First-principles data

Q: What does r²SCAN+rVV10 give for BiThTe (P4/nmm)?
A: The plasma frequency anisotropy ω$_{p}$,mid/ω$_{p}$,max along the principal axes is 1, the fraction of incident solar radiation absorbed by a flat surface is 52 %, the T$_{vis}$ (daylight, 200 nm thick film) is 0.00 %, the quasi-static Q$_{LSPR}$ (−ε$_{1}$/ε$_{2}$) at 555 nm is 0.00, the R at 555 nm is 38 % and the reflectance difference between polarizations at 555 nm is 10 points.

Task: estimate the derived from AMSET without the carriers' screening of phonons (r²SCAN's bands fitted to HSE06's, with spin-orbit coupling), and from the phonons' Boltzmann equation (r²SCAN+rVV10) result for LiZn$_{2}$InS$_{4}$ (I$\bar{4}$2m).
Answer: figure of merit zT at 600 K and optimal hole doping, with κ$_{l}$ scaled from its 300 K value 0.134

Q: What does DFT-r2SCAN give for Li$_{2}$MgGeS$_{4}$ (I$\bar{4}$)?
A: The net magnetic moment μ is 0.00 μB per atom.

Q: What does r²SCAN+rVV10, calibrated give for Li$_{4}$Co$_{3}$Sn$_{3}$Sb$_{2}$O$_{16}$ (Cm)?
A: The ¹²¹Sb Mössbauer isomer shift is 7.20 mm/s.

Task: estimate the r²SCAN+U result for La2NiZrO6 (P21/c).
Answer: calculated density 6.60 g/cm³ and energy relative to the most stable decomposition products 14 meV atom⁻¹

Task: estimate the r²SCAN+rVV10 result for BaTh₃As₄ (R-3m).
Answer: atomic volume 29.1 Å³/atom

Q: What does r²SCAN, with independent particles give for BaRh$_{2}$B$_{2}$ (I4/mmm)?
A: The film extinction coefficient at 365 nm is 1.85 and the film n at 365 nm is 2.36.

Q: What does phonons alone in r²SCAN, at 300 K give for Y$_{4}$Ni$_{3}$Rh (Pmm2)?
A: The r2SCAN electron mean free path at 300 K, including any spin-orbit correction is 4.8 nm and the resistivity due to phonon scattering at 300 K, calculated with the r2SCAN functional and any correction for spin-orbit interaction is 33.98 μΩ-cm.

Q: What does DFT-r2SCAN give for LaPtCd (Cmcm)?
A: The net magnetic moment μ is 0.00 μB per atom.

Task: estimate the r²SCAN+rVV10 result for GeTa$_{2}$O$_{6}$ (C2/c).
Answer: calculated density 7.87 g/cm³, energy relative to the most stable decomposition products 25 meV atom⁻¹ and cohesive energy per atom 6.93 eV per atom

Q: What does HSE06 with spin-orbit coupling give for Tl$_{2}$Cu$_{3}$GaSe$_{4}$ (C222)?
A: The E$_{g}$,dir − E$_{g}$ (HSE06+SOC) is 0.10 eV and the SOC-induced band gap narrowing (HSE06) is 0.15 eV.

Task: estimate the phonons at Γ and the response to a field (r²SCAN) result for Cu$_{2}$WO$_{4}$ (P$\bar{1}$).
Answer: static dielectric constant used in AMSET 11.7 and effective POP energy 35 meV

Task: estimate the HSE06+D3 result for ZnAl$_{2}$S$_{4}$ (P$\bar{3}$m1).
Answer: net magnetic moment μ 0.00 μB per atom

Task: estimate the r²SCAN+rVV10 result for the (114) surface of Mg7Au2In (I4/mmm).
Answer: electron work function 3.95 eV

Task: estimate the DFT-PBEsol result for Bi$_{2}$GeSe$_{4}$ (R3m) (carriers: holes, per-atom: 0.05).
Answer: SC transition temperature (hole-doped, 0.05 h⁺/atom) 1.4 K, anisotropic T$_{c}$ at a doping of 0.05 holes per atom 1.4 K, electron-phonon coupling strength at a hole concentration of 0.05 per atom 0.54 and logarithmic average phonon frequency ω$_{log}$ at 0.05 holes per atom 8.2 meV

Task: estimate the DFT-r2SCAN result for the (11$\bar{2}$) surface plane of Zr$_{5}$O$_{2}$N (C2/c).
Answer: γ$_{surf}$ 1.83 J/m^2